Compound & Symmetry & Method & Result \\
\hline
In₃CdAsTe₄ & No. 1 & r²SCAN & high-frequency dielectric constant ε_∞ 9.09; lowest zone-center optical phonon frequency 50 cm-1; highest Γ-point phonon frequency including LO–TO splitting 221 cm-1; max. principal static dielectric constant ε_s 12.5 \\
chalcopyrite Ga₀.₅Al₀.₅As & - & r²SCAN & high-frequency dielectric constant ε_∞ 9.58 \\
W₅Li₇O₁₆ & No. 1 & HSE06, on the structure from r2SCAN+U & high-frequency dielectric constant ε_∞ 4.77 \\
GaLaTeO₆ & No. 149 & r²SCAN & high-frequency dielectric constant ε_∞ 3.66; lowest zone-center optical phonon frequency 120 cm-1; highest Γ-point phonon frequency including LO–TO splitting 739 cm-1; lowest IR-active phonon frequency 120 cm-1; static birefringence 0.202 \\
AlIn₂N₃ & No. 36 & r2SCANh & high-frequency dielectric constant ε_∞ 5.69; lowest zone-center optical phonon frequency 108 cm-1; highest Γ-point phonon frequency including LO–TO splitting 767 cm-1 \\
CuErLi₂Br₆ & No. 5 & r²SCAN & high-frequency dielectric constant ε_∞ 3.58 \\
Zn₃SeS₂ & No. 9 & r2SCANh & high-frequency dielectric constant ε_∞ 5.47; lowest zone-center optical phonon frequency 66 cm-1; highest Γ-point phonon frequency including LO–TO splitting 342 cm-1 \\
ordered K₀.₆₂₅Li₀.₃₇₅TiO₅As & No. 1 & r2SCANh & high-frequency dielectric constant ε_∞ 3.23; lowest zone-center optical phonon frequency 35 cm-1; highest Γ-point phonon frequency including LO–TO splitting 972 cm-1 \\
thortveitite-type V₂Mn₂O₇ & - & HSE06, on the structure from r2SCAN+U & high-frequency dielectric constant ε_∞ 4.96 \\
AlBaBO₄ & No. 8 & HSE06 & high-frequency dielectric constant ε_∞ 2.77; lowest zone-center optical phonon frequency 60 cm-1; highest Γ-point phonon frequency including LO–TO splitting 1076 cm-1 \\
Al₂Ca₃O₆ & No. 146 & PBE0 & high-frequency dielectric constant ε_∞ 2.84; lowest zone-center optical phonon frequency 64 cm-1; highest Γ-point phonon frequency including LO–TO splitting 973 cm-1 \\
rock salt YN & No. 225 & r2SCANh & high-frequency dielectric constant ε_∞ 8.25; lowest zone-center optical phonon frequency 202 cm-1; highest Γ-point phonon frequency including LO–TO splitting 578 cm-1 \\
Pb₂GeO₄ & No. 135 & r²SCAN & high-frequency dielectric constant ε_∞ 5.30; lowest zone-center optical phonon frequency 29 cm-1; highest Γ-point phonon frequency including LO–TO splitting 663 cm-1; average frequency ω_avg of the polar lattice vibrations 142 cm-1 \\
Ga₂BeTe₄ & No. 82 & r2SCANh & high-frequency dielectric constant ε_∞ 8.32; lowest zone-center optical phonon frequency 70 cm-1; highest Γ-point phonon frequency including LO–TO splitting 457 cm-1 \\
Hf2TiO6 & P42/mnm & r2SCANh & high-frequency dielectric constant ε_∞ 4.81; lowest zone-center optical phonon frequency 70 cm-1; highest Γ-point phonon frequency including LO–TO splitting 818 cm-1 \\
Ti2GeO6 & P42/mnm & r²SCAN & high-frequency dielectric constant ε_∞ 5.96; lowest zone-center optical phonon frequency -36 cm-1; highest Γ-point phonon frequency including LO–TO splitting 815 cm-1 \\
Bi24B2O39 & P1 & r2SCANh & high-frequency dielectric constant ε_∞ 5.18; lowest zone-center optical phonon frequency 25 cm-1; highest Γ-point phonon frequency including LO–TO splitting 929 cm-1 \\
ZnSc2O4 & Fd-3m & r²SCAN & high-frequency dielectric constant ε_∞ 4.15; lowest zone-center optical phonon frequency 117 cm-1; highest Γ-point phonon frequency including LO–TO splitting 674 cm-1; average frequency ω_avg of the polar lattice vibrations 303 cm-1 \\
Mn₂Sr₂Sb₂O & No. 194 & HSE06, on the structure from r2SCAN+rVV10 & high-frequency dielectric constant ε_∞ 8.53 \\
LaRhO3 & Pnma & r2SCANh & high-frequency dielectric constant ε_∞ 7.22; lowest zone-center optical phonon frequency 83 cm-1; highest Γ-point phonon frequency including LO–TO splitting 648 cm-1 \\
W₄Gd₂O₁₅ & No. 14 & HSE06, on the structure from r2SCAN+U & high-frequency dielectric constant ε_∞ 3.18 \\
V₂BaO₆ & No. 21 & LDA & high-frequency dielectric constant ε_∞ 4.02; lowest zone-center optical phonon frequency -31 cm-1; highest Γ-point phonon frequency including LO–TO splitting 1046 cm-1 \\
Mo₃Rb₂O₁₀ & No. 15 & r2SCANh & high-frequency dielectric constant ε_∞ 2.96; lowest zone-center optical phonon frequency 37 cm-1; highest Γ-point phonon frequency including LO–TO splitting 1010 cm-1 \\
wurtzite MgTe & No. 186 & HSEsol & high-frequency dielectric constant ε_∞ 5.04; lowest zone-center optical phonon frequency 40 cm-1; highest Γ-point phonon frequency including LO–TO splitting 292 cm-1 \\
In₂CaP₂ & No. 194 & HSE06 & high-frequency dielectric constant ε_∞ 9.71; lowest zone-center optical phonon frequency 40 cm-1; highest Γ-point phonon frequency including LO–TO splitting 332 cm-1 \\
Al₃Sr₃N₅ & No. 2 & r²SCAN & high-frequency dielectric constant ε_∞ 4.89; lowest zone-center optical phonon frequency 72 cm-1; highest Γ-point phonon frequency including LO–TO splitting 818 cm-1; average frequency ω_avg of the polar lattice vibrations 133 cm-1 \\
InAgSiS₄ & No. 82 & r²SCAN & high-frequency dielectric constant ε_∞ 5.49 \\
Hf₇Ba₂O₁₆ & No. 148 & PBE0 & high-frequency dielectric constant ε_∞ 4.09; lowest zone-center optical phonon frequency 88 cm-1; highest Γ-point phonon frequency including LO–TO splitting 779 cm-1 \\
TiMnSr₂O₅ & No. 46 & HSE06, on the structure from r2SCAN+U & high-frequency dielectric constant ε_∞ 4.31 \\
LiSr2InB4O10 & P21/c & r2SCANh & high-frequency dielectric constant ε_∞ 2.85; lowest zone-center optical phonon frequency 50 cm-1; highest Γ-point phonon frequency including LO–TO splitting 1511 cm-1 \\
CuGdO₃ & No. 167 & HSE06, on the structure from r2SCAN+U & high-frequency dielectric constant ε_∞ 9.49 \\
NiAs₂O₄ & No. 135 & HSE06, on the structure from r2SCAN+U & high-frequency dielectric constant ε_∞ 3.91 \\